DFT results

Nb3YO6 (P6_322), temperature: 300
functional: r2SCAN meta-GGA
max. principal κL (300 K, BTE, r2SCAN): 34.67 W/m·K
directionally averaged lattice thermal conductivity κl at 300 K for a monoisotopic composition (Peierls–Boltzmann equation, r2SCAN): 27.06 W/m·K
four-phonon contribution to the total scattering rate of heat-carrying phonons at 300 K (BTE, r2SCAN): 3.2 %
MFP below which phonons contribute 50% of κ_lat at 300 K (r²SCAN, BTE): 49.3 nm
phononic thermal conductivity κph parallel to the crystallographic a axis at 300 K from the BTE at the r2SCAN level: 34.67 W/m·K
component of the lattice thermal conductivity tensor along b at 300 K (DFT-r2SCAN, BTE): 34.67 W/m·K

BeSrI4 (Pnna)
functional: r2SCAN+rVV10
max. principal κL (300 K, BTE, r2SCAN): 0.77 W/m·K